When a neutral Cu-on-Mg antisite in Mg2Cu5Ga4 (Fmmm) (33-atom cell) is calculated with DFT (PBEsol), the density of states within about 0.4 eV of the Fermi energy is 0.293 states/eV per atom. When the (110) cubic SnNi₂Nb surface (Fm3̄m) (t_film = 10.8 Å) is calculated with GAM, the density of states within about 0.2 eV of the Fermi energy is 0.607 states/eV per atom. We ran hybrid DFT (HSE06) on the (112̄0) rhombohedral GaTi₆C surface (R3̄) (t_film = 3.9 Å) and found that its work function Φ is 3.46 eV. When a neutral Hf-on-Pt antisite in Hf2Co2Pt2ZnAl (P-4m2) (32-atom cell, from the pure elements) is calculated with DFT (PBEsol), the defect formation energy is 2.89 eV. We ran DFT (LDA) on neutral antisite Ga on the Ni sublattice (Ga_Ni) in cubic GaNiFe₂ (F4̄3m) (32-atom host supercell, chemical potentials taken from the elemental phases) (remark: doubtful: it includes the strain energy of another functional's geometry) and found that its defect formation energy is 0.60 eV. When a neutral vacant K site (Va_K) in monoclinic CdK₂N₁₂ (C2/m) (45-atom simulation cell) is calculated with DFT (PBEsol) (remark: doubtful), the net magnetic moment of the simulation cell (spin only) is 1 μ_B. We ran SevenNet-0 (machine-learned potential) on the (010) monoclinic BiRuAs surface (P2₁/c) (t_film = 9.7 Å) and found that its surface formation energy is 0.74 J m-2. When monoclinic PtSSe (Pm) is calculated with HSE06+D3, the calculated energy band gap is 0.68 eV. When a slab model of the (100) surface of ZnRhSr (roughly 9 angstroms thick, using the ordered phase's crystallographic axes, outermost rhodium atoms replaced by copper) is calculated with rVV10 (remark: doubtful), the density of states within about 0.2 eV of the Fermi energy is 0.658 states/eV per atom. We ran DFT (r2SCAN) on the (001) monoclinic Al₂Zn₂Au₅ surface (C2/m) (t_film = 10.4 Å) and found that its average distance from each atom to its closest neighbor is 2.578 Å, its distance between the top and bottom atomic planes of the slab is 8.398 Å and its smallest interatomic separation is 2.505 Å. When tetragonal Ga₂AgRh₂ (P4/mbm) is calculated with HSEsol, the density of states within about 0.4 eV of the Fermi energy is 0.302 states/eV per atom. We ran DFT (PBEsol) on Au substituting for Pd in Zr2PtPdAl2 (P-6m2) (1 in 6) and found that its density of states within about 0.4 eV of the Fermi energy is 0.584 states/eV per atom. When a (100) film of BaPdSn3 (about 10 Å thick) is calculated with BLYP, the work function Φ is 3.08 eV. When a neutral As-on-Zn antisite in ZnAs2 (I4122) (24-atom cell, Zn-rich) is calculated with hybrid DFT (HSE06) (remark: doubtful: it includes the strain energy of another functional's geometry), the defect formation energy is 2.89 eV. When rhombohedral Bi₂CaS₄ (R3̄m) is calculated with rVV10, the ΔE_f is -1.02 eV/atom. We ran hybrid DFT (HSE06) on the (001) monoclinic Sn₄AuSb surface (C2/c) (t_film = 8.8 Å) and found that its work function Φ is 4.14 eV.